Simulation summary

NaCaTiTaO6 (space group #7); r²SCAN; effective electron mass along c*: 0.54 m₀; electron effective mass along b: 1.2 m₀; electron m* (∥ a): 1.2 m₀
Na4PbO4 (space group P-1); r²SCAN; m_e* at 19° from c: 0.43 m₀; electron m* at 9° relative to [1−10]: 0.45 m₀; electron m* at 17° relative to [11−1]: 0.48 m₀
Na3LiNiTeO6 (space group C2); r2SCAN+U; electron m* at 15° relative to [101]: 0.47 m₀; electron effective mass along b: 0.48 m₀; electron m* at 14° relative to [10−1]: 0.50 m₀
C5H9NO6P2S (space group #2); r2SCAN+rVV10; electron m* at 10° relative to [111]: 6.6 m₀; m_e* at 19° from a: 17 m₀; electron m* at 10° relative to [01−1]: 49 m₀